Calculated properties

Compound & Method & Remark & Result \\
\hline
Re(10-11)/Bi$_2$Se$_3$O$_{10}$(110) interface & r²SCAN+rVV10 & - & shortest distance across 1.92 Å; interface dipole -0.0928 eV \\
NdSe$_2$(100)/BaSnO$_3$(100) interface & r²SCAN+rVV10 & - & work of separation 1.96 J/m²; shortest distance across 2.47 Å; interface dipole 1.33 eV \\
Bi(01-12)/WSe$_2$ monolayer contact & r²SCAN+rVV10 with HSE06 band edges & this method failed a lab check: a barrier's change between two contacts, against spectra & electron barrier 0.694 eV; hole barrier 1.05 eV \\
Ca$_2$SnO$_4$(010)/ZnO(0001)A & r²SCAN+rVV10 with HSE06 band edges & - & valence offset (film less substrate) -0.0790 eV; conduction offset (film less substrate) 1.87 eV \\